Simulation summary

Crystal	Symmetry	Theory	Compression modulus [GPa]
NbZn2	#191	DFT-PBEsol	151